compound, space group, case, theory, remark, result
Y3ScO6, R-3, -, LAK, -, atomic volume 14 Å3/atom
(10-10)-oriented LuIrAl surface, P-62m, 17.9 Å thick, r²SCAN+SOC, -, density of states N(E) averaged over approximately EF ± 0.2 eV 0.614 states/eV per atom
LaTiSb2, P4/nmm, -, r²SCAN+SOC, -, atomic volume 27 Å3/atom
4Hb-TaSe2, P6_3/mmc, -, rev-vdW-DF2, -, density of states N(E) averaged over approximately EF ± 0.4 eV 0.549 states/eV per atom
ZrMn6GaSn5, P-6m2, "neutral Sn-site vacancy (V_{Sn}) (site 1 of 4), 39-atom host supercell", GGA-PBEsol, doubtful, total spin moment ms of the cell 38.49 μB
MgLa3O, Pm-3m, "neutral La-site vacancy (V_{La}), relative to the pure elements, supercell of 40 atoms", PET-OMAD-S (machine-learned potential), -, formation energy 1.3 eV
Ba2TiTaO6, Fm-3m, -, MN12-L, doubtful, density of states N(E) averaged over approximately EF ± 0.4 eV 0.226 states/eV per atom
La3Y2Sn3, P6_3/mcm, "substitutional In impurity at the Sn site (In_{Sn}), site fraction 1/12", PET-OMAD-S (machine-learned potential), -, substitution energy E_sub 0.8 eV
(10-10)-oriented Fe5Sn surface, P-3m1, 3.5 Å thick, r²SCAN, -, net spin moment 2.5 μB per atom
Cu3SbSe4, I-42m, "Te substituting for Sb, 1 in 4", r²SCAN, -, lattice parameter a 5.673 Å; c-axis length 11.32 Å; average distance from the dopant site to its 4 nearest neighbors 2.712 Å; relative variation of the volume per atom 0.526 %
Sr2Cu, Pnma, -, rev-vdW-DF2, doubtful: it includes the strain energy of another functional's geometry, formation energy per atom -0.1 eV atom⁻¹
Hf6FeCo2N6, Fmmm, -, GGA-PBEsol, -, net spin moment 0.1 μB per atom
WTiSn2S8, C2/m, -, rVV10, -, density of states N(E) averaged over approximately EF ± 0.4 eV 0.423 states/eV per atom
Li2CrO2F, P-3m1, "neutral O interstitial (O_{i}), 24-atom host supercell", HSE06, not the ground state, theoretical largest gap near EF 4.210 eV; theoretical gap between the highest occupied and lowest unoccupied levels 4.210 eV; total spin moment ms of the cell 12 μB; largest on-site spin moment 2.601 μB
Y5ScAl4, P4/mmm, "neutral Y-on-Al antisite defect (Y_{Al}) (site 2 of 2), relative to the pure elements, supercell of 40 atoms", vdW-DF2, doubtful: it includes the strain energy of another functional's geometry, formation energy 1.6 eV
(1 0 1)-oriented RhPd5 surface, P4/mmm, 5.3 Å thick, MS-B86bl, -, density of states N(E) averaged over approximately EF ± 0.2 eV 1.973 states/eV per atom